Simulation summary

| Crystal | Space group | Case | Functional | Mean outward relaxation of the nearest neighbours around the defect [angstrom] | Greatest distance moved by any host atom [angstrom] |
|---|---|---|---|---|---|
| Sr2SbBr | R-3m | neutral Br vacancy, 28-atom cell | DFT (r2SCAN) | 0.026 | 0.068 |
| KCl | - | neutral potassium vacancy (V_K), 32-atom cell | DFT (r2SCAN) | 0.109 | 0.109 |
| Y3In3Ga2N8 | Pm | neutral In-on-Y antisite (site 3 of 3), 32-atom cell | DFT (r2SCAN) | -0.066 | 0.082 |
| ordered LaFeGe0.5Si0.5 | P4mm | neutral germanium vacancy (V_Ge), 24-atom cell | DFT (r2SCAN) | 0.004 | 0.165 |
| NaCeSe2 | R-3m | neutral sodium vacancy (V_Na), 28-atom cell | DFT-PBEsol | 0.064 | 0.064 |
| Sc8SnSb5 | I-4 | neutral antisite tin on the antimony sublattice (Sn_Sb) (site 2 of 2), 28-atom cell | DFT (r2SCAN) | 0.001 | 0.011 |
| AlBN2 | R3m | neutral antisite boron on the aluminum sublattice (B_Al), 52-atom cell | hybrid DFT (HSE06) | -0.195 | 0.197 |
| ordered Sn0.25Ge0.1875Si0.5625 | Pm | neutral germanium vacancy (V_Ge) (next to 2 Ge, 1 Si and 1 Sn), 32-atom cell | DFT (r2SCAN) | -0.471 | 1.948 |